bare W(110) slab, HfCl4 adsorbed on a full inhibitor layer of thiophene (bound by thiophene → C4H4S*; 2.7 per nm²), less one molecule per cell,, 10 Pa gas pressure, 1.48 nm² cell | transition-state theory on optB88-vdW//r²SCAN+rVV10 (remark: not checked against measurements; with estimated vibrations) | lg θeq for molecular adsorption at 250 °C, with no reactions considered: 0.0
gas-phase dissociative electron attachment e⁻ + SiMe2I → SiMe2 + I⁻ | PBE0-D3(BJ)//ωB97X-D3(BJ) (remark: not checked against measurements) | 0 K thermochemical limit for the reaction: -0.37 eV
freestanding (011)-oriented HfO2 thin film 8 cation layers thick, cut from the ferroelectric orthorhombic Pca2_1 phase, P ∥ c, 3 HCl(ads) per face, 37 Å² cell | LDA on r²SCAN+rVV10 geometries (remark: not checked against measurements; it may have no barrier to the lower form; sensitive to the arrangement of H; only metastable) | E_vac at the face with positive polarisation charge referenced to E_vac at the face with negative polarisation charge: -0.48 eV
SiO2(101) (α-cristobalite, 4.9 single silanols/nm²), band of the symmetric C-H stretch of CH3 bonded to C (6 modes per cell) at the reacting site after the step O-H* + Mo(NtBu)2(NMe2)2 → O-Mo(NtBu)2(NMe2)* + HNMe2, computational cell 1.6 nm² in area | GGA-PBEsol (remark: such values missed their lab check in r2SCAN+rVV10; the product may have lower forms) | harmonic freq. (intensity-weighted avg.): 2951 cm^-1
Cu + Pd system (two neutral atoms in free space), spin-polarized (unrestricted), lowest state found | scalar-relativistic r²SCAN | expectation value of the S² operator with the atoms 2.2 Å apart: 0.76
amorphous multicomponent oxide with In, Ga and Zn cations in a mole ratio of 3:1:2, O atom (bonded to 1 In, 1 Ga and 2 Zn at 1.84 to 2.26 Å), no defects, quench #6 | r²SCAN with semicore states (remark: such values missed their lab check; a learned potential made the glass; the sign means little, as η is near 1) | ¹⁷O QCC (C_Q): 3.97 MHz
gaseous MoCl(OH)⁺, cation of: chloro(hydroxo)molybdenum | ωB97M-V//ωB97X-D3(BJ) | 2S+1 (ground state): 4
bare amorphous InGaZnO4, surface Zn atom (bonded to 3 O, and to Cl of the adsorbate; 1.7 Å below the adsorbate-free surface's top heavy atom) beside intact adsorbed AlCl3, coverage 0.86 per nm² | r²SCAN+rVV10 (remark: one small patch, and a learned potential made the glass) | Zn-O bond length (min): 1.91 angstrom | longest Zn-O bond distance: 2.05 angstrom | surface–adsorbate Zn–Cl bond length: 2.24 angstrom